r²SCAN+rVV10 predicts that the lanthanum iron ruthenium germanide La₂FeRuGe₂ (#115) (1/1 SL) has a DOS within ~0.4 eV of EF of 0.749 states/eV per atom.

r²SCAN+SOC gives GdAl2 (P6/mmm) a DOS within ~0.4 eV of EF of 0.410 states/eV per atom, a largest atomic spin magnetic moment of 6.869 Bohr magnetons and a largest orbital moment magnitude on any atom of 0.019 Bohr magnetons.

HSE06 predicts that Mg₄NiPdAl₂ intermetallic (#187) (3/3 SL) (remark: doubtful: the k-mesh, or the interpolation on it, may be too coarse) has a DOS within ~0.4 eV of EF of 0.272 states/eV per atom.

rev-vdW-DF2 gives the tantalum antimonide Ta₃Sb (#223) a DOS within ~0.4 eV of EF of 0.545 states/eV per atom.